DFT results

crystal	case	method	remark	a-axis lattice constant [angstrom]	lattice constant c [angstrom]
h-BN-like AlN with 8.33% La substitution on the cation sublattice, layers constrained to be planar	epitaxially strained to the (0001) plane of the wurtzite phase at +1% biaxial strain, single Al44La4N48 SQS	r2SCAN	not checked against measurements	3.216	4.676